First-principles data

Compound	Space group	Case	Method	Remark	Result	experiment
Cu8In7CrSe8S8	C2	-	HSEsol	-	volume 21.9 Å³ per atom	-
Ag16GaAl8B7S32	I-4	-	B3LYP	-	calculated band gap with spin-orbit coupling 3.29 eV; density 4.06 g/cm³; energy above competing phases 79 meV/atom	-
Nb2Te	P4/nmm	-	r²SCAN+rVV10	-	formation energy -0.35 eV per atom	-
YMg₄Pd₂	P4₂/mnm, no. 136	(100)-oriented surface, slab: large	RPBE	-	adsorption energy of H by RPBE -0.56 eV	-
Ca₃Pd₂Sn₂	Pbcm, no. 57	-	r²SCANh	-	density 5.43 g/cm³; energy above competing phases -26 meV/atom	-
BiSbTe	P3m1, no. 156	-	r²SCAN+rVV10	-	density 7.59 g/cm³; energy above competing phases 8 meV/atom; cohesive energy 2.76 eV/atom; states at Fermi level 0.04 per eV per atom	-
W₄₄Mo₂₀O	Cm, no. 8	non-spin-polarized	r2SCAN	-	formation energy 0.00 eV per atom	-
wurtzite AlN	-	-	r2SCAN	-	shear modulus 133 GPa; Young's modulus 329 GPa	shear modulus 131 GPa (ceramic, average over several tests, plate impact tests), Young's modulus 340 GPa (98% AlN ceramic)
CaMo2O7	P21	-	HSE06	-	volume 19.0 Å³ per atom	-
La₆WO₁₂	R3̄, no. 148	-	r2SCAN	-	volume 16.0 Å³ per atom	-
TiSn₇O₁₆	C2, no. 5	-	r²SCANh	-	magnetic moment 0.00 μB per atom	-
CuAlTeSe	I212121	-	DD-r²SCANH with spin-orbit coupling	-	calculated band gap 1.86 eV	-
Zr₃AsTe₃	P2₁/m, no. 11	-	r2SCAN	-	magnetic moment 0.00 μB per atom	-
ZnTaO₃	P1̄, no. 2	(100)-oriented surface	r2SCAN	-	surface energy 0.74 J/m²	-
NaPr₃Te₄	Pm3̄m, no. 221	-	r²SCAN+rVV10	-	volume 32.5 Å³ per atom	-
Ag2HgSiSe4	I-42m	(110) surface	r2SCAN	perhaps lowered by a distortion	surface energy 0.30 J/m²	-
PtSnTe	P2₁3, no. 198	-	HSE06	-	calculated band gap 0.27 eV	-
W₄Re	Fmmm, no. 69	-	r2SCAN	-	volume 15.7 Å³ per atom	-
Sc₂Ni₃Ge₄	Cmce, no. 64	-	r2SCAN	-	bulk modulus 136 GPa	-
Sr₂CuAl₇	P4̄m2, no. 115	-	revTPSS	-	volume 20.9 Å³ per atom	-
Sr2BiFeS5	Pnma	neutral Bi vacancy, Bi-rich	r²SCAN+rVV10	-	formation energy 2.61 eV	-
olivine-type Mg2SiS4	Pnma	-	r2SCAN	-	electrons' distance to the next band at their edge 0.67 eV; holes' least distance to the next band, among the states near their edge 0.12 eV; hole mass in the lightest direction 0.85 mₑ; hole mass in the heaviest direction 2.08 mₑ; distance from the holes' edge to the other spin's 0.00 eV; holes' distance to the next band at their edge 0.21 eV	-
V₂O₅	Pmmn, no. 59	-	HSE06	-	formation energy -2.35 eV per atom	formation enthalpy -370.6 kcal/mol, or -2.296 eV/atom (298.15 K)
C6H5ON2Cl	P21/c	B on C's site	the study of a defect (r²SCAN+rVV10, against HSE06's band edges)	-	defect's formation energy in mid-gap, under the growth that favours it 2.67 eV	-